DFT results

Formula & Symmetry & Theory & ΔE$_{f}$ [eV atom⁻¹] \\
\hline
Cu$_{2}$BiSbS$_{4}$ & #31 & r2SCAN meta-GGA & -0.36 \\